DFT results

* glassy GeS2, reaction Ge-S + NH3 → Ge-NH2 + H-S of one molecule with one Ge-S bond, local geometry of one site selected for a low transition state: Ge–S 2.15 Å, Ge–S–Ge 105°, 3 S nearest neighbours at the attacked Ge, 2 Ge at the leaving S: r2SCAN on r2SCAN+rVV10 geometries (remark: not checked against measurements; a learned potential made the glass) ΔE(free molecule + empty glass → pre-reaction complex) -1.74 eV
* C96H54 model of a-C:H at 36 at% H, reaction C=C + HCl → C(Cl)-CH of one molecule with one C=C bond, at a representative double bond, C=C length 1.36 Å, attacked atom bonded to 3 C, far-end C bonded to 3 C making 117° and 117° with the bond: r2SCAN+rVV10 (remark: not checked against measurements; the glass is a bond-switching model; the molecule is no longer intact at the start) ΔE(free molecule + empty glass → pre-reaction complex) 0.88 eV
* amorphous GeSe, reaction Ge-Ge + H2S → Ge-SH + H-Ge of one molecule with one Ge-Ge bond, at one 2.72 Å bond picked as typical, with the attacked Ge bonded to 2 Se and 1 Ge, and the leaving Ge to 2 Se and 2 Ge at angles of 114°, 115° and 127° to the bond: r2SCAN+rVV10 (remark: not checked against measurements; a learned potential made the glass; other bonds change too; includes a lasting rearrangement of the glass) ΔE(free molecule + empty glass → pre-reaction complex) 0.92 eV
* densified SiO2 glass, reaction Si-O + H2 → Si-H + H-O of one molecule with one Si-O bond, one typical bond, r = 1.62 Å, θ(Si–O–Si) = 137°, nearest neighbors of attacked Si: 4 O, of leaving O: 2 Si: r2SCAN on r2SCAN+rVV10 geometries (remark: not checked against measurements; the glass is a bond-switching model) ΔE(free molecule + empty glass → pre-reaction complex) 0.51 eV
* glassy As2Se3, reaction Se-Se + H2O → Se-OH + H-Se of one molecule with one Se-Se bond, single bond picked as typical, 2.31 Å, attacked Se with Se/As neighbour counts 1/1, leaving Se with Se/As counts 1/1, angle 103° to the bond: PBE0-D3(BJ) on r2SCAN+rVV10 geometries (remark: not checked against measurements; a learned potential made the glass) ΔE(free molecule + empty glass → pre-reaction complex) -0.57 eV
* hydrogenated amorphous SiCN with 21 atomic percent hydrogen (simulated as Si₄₆N₃₂C₂₆H₂₈), reaction Si-C + H2 → Si-H + H-C of one molecule with one Si-C bond, attack on Si bonded to 3 N and 1 C, cleaving one typical 1.9 Å bond to C that carries 1 H and 3 Si, at 87°, 123° and 136° to that bond: PBE0-D3(BJ) on r2SCAN+rVV10 geometries (remark: not checked against measurements; the glass is a bond-switching model; this glass's gap and easiest reactions may be those of defects) ΔE(free molecule + empty glass → pre-reaction complex) 0.06 eV
* amorphous TiSi2O6, reaction Si-O + NH3 → Si-NH2 + H-O of one molecule with one Si-O bond, at one 1.66 Å bond picked for a low transition state, with the attacked Si bonded to 4 O, and the leaving O to 1 Si and 1 Ti at an angle of 142° to the bond: PBE0-D3(BJ) on r2SCAN+rVV10 geometries (remark: not checked against measurements; a learned potential made the glass; other bonds change too; the search is unsure in glasses with a metal; counted from a lower form of the glass) ΔE(free molecule + empty glass → pre-reaction complex) -0.09 eV
* organosilicate glass (SiCOH) with CH3/Si = 1 (Si22C22O33H66 model), reaction Si-O + CH3OH → Si-OCH3 + H-O of one molecule with one Si-O bond, for one 1.64 Å Si–O bond selected for low transition-state energy, attacked Si coordinated by 3 O and 1 C, leaving O by 2 Si, Si–O–Si angle 127°: rev-vdW-DF2 on r2SCAN+rVV10 geometries (remark: not checked against measurements; the glass is a bond-switching model) ΔE(free molecule + empty glass → pre-reaction complex) -0.56 eV